Calculated properties

Within r2SCAN+rVV10, Pt(111) on CdF2(111) (fluorite structure) (remark: this method failed a lab check: a work of adhesion's change between two substrates) is found to have a work of separation of 0.720 J/m², a work of adhesion (at most twice the metal's surface energy) of 0.725 J/m² and a contact angle of 131 degrees. Within r2SCAN+rVV10, C2/m AlNbO4(001) on P63mc ZnO(10-10) is found to have a work of separation of 1.11 J/m², a shortest distance across of 1.87 Å and an interface dipole of -0.428 eV. CrB-type TaB(010) covered by fcc Pt(111), fit 3 was studied in r2SCAN+rVV10, where its work of separation equals 6.24 J/m², its shortest distance across equals 2.52 Å and its contact potential equals 1.43 eV. Ag(111) deposited on N-ended Ta2N(−12−11) (ε-Fe2N structure) was studied in r2SCAN+rVV10, where its work of separation equals 2.01 J/m², its work of adhesion (at most twice the metal's surface energy) equals 2.01 J/m², its contact angle equals 51.5 degrees and its spacing equals 1.74 Å. Within r2SCAN+rVV10, orthorhombic SiS2(100) covered by orthorhombic FeAl3Si2(110) (remark: this method failed a lab check: work of separation) is found to have a work of separation of 0.140 J/m². Within r2SCAN+rVV10, Im-3m V(110) on P-3m1 HfSe2(0001) (remark: this method failed a lab check: work of separation) is found to have a work of separation of 1.66 J/m². Within r2SCAN+rVV10, R-3m Ba3V2O8(0001) on P-3m1 SrMg2As2(0001) is found to have a work of separation of 0.648 J/m², a shortest distance across of 2.00 Å and an interface dipole of -2.34 eV. Within r2SCAN+rVV10, MAX-phase Ti2AlN(10-10) covered by delafossite PtCoO2(01-12) is found to have a work of separation of 2.32 J/m², a shortest distance across of 1.96 Å and a contact potential of 1.16 eV. P-6m2 MoP(10-11) on P6/mmm NbB2(10-11), fit 2 was studied in r2SCAN+rVV10, where its work of separation equals 4.69 J/m², its shortest distance across equals 2.34 Å and its contact potential equals 0.270 eV. cubic SrPd2(100) covered by bcc Na(100) was studied in r2SCAN+rVV10, where its work of separation equals 1.27 J/m², its shortest distance across equals 2.76 Å and its contact potential equals -1.20 eV. Within r2SCAN+rVV10, cubic TaN(100) covered by bcc Na(110), fit 2 is found to have a work of separation of 0.835 J/m², a shortest distance across of 2.51 Å and a contact potential of -0.165 eV. hexagonal NiSb(10-11) covered by trigonal IrGe4(10-10) was studied in r2SCAN+rVV10, where its work of separation equals 2.35 J/m², its shortest distance across equals 2.24 Å and its contact potential equals 0.207 eV.